Calculated properties

## bare Cu(111), surface Cu atom (bonded to 9 Cu, and to N of the adsorbate; 0.1 Å above the adsorbate-free surface's top heavy atom; one of 2 alike) beside the adsorbed product of the step N2H4 → NHNH2* + H* (N2H4 dissociates at a bond to H), coverage 1.14 per nm²
r2SCAN ΔSCF on r2SCAN+rVV10 geometries results
remark: the product may have lower forms
BE(Cu 2p3/2) relative to the Fermi edge with single-line experimental calibration: 932.54 eV
E_B(Cu 2p3/2) − E_B(substrate Cu 2p3/2): -0.26 eV
Cu 2p3/2 initial-state shift vs. the substrate line: -0.24 eV
final-state component of the Cu 2p3/2 CLS (referenced to the substrate line): -0.02 eV